amorphous InGaZnO4 of low density (5.24 g/cm³), Ga atom (bonded to 4 O; 3.77 Å from the defect) at interstitial H (charge +1; as a hydroxyl; nearest metals Zn at 2.6 Å, In at 2.6 Å, In at 2.7 Å, Zn at 2.9 Å and Zn at 3.1 Å); r²SCAN (remark: not checked against measurements; a learned potential made the glass; without the cell's charged background, about 0.2 eV higher per unit of positive charge; with the core hole its sign may differ); initial-state Ga 1s binding-energy shift (relative to its element's mean in the defect-free film) -0.12 eV; initial-state Ga 1s binding-energy shift (relative to the same atom without the defect) 0.05 eV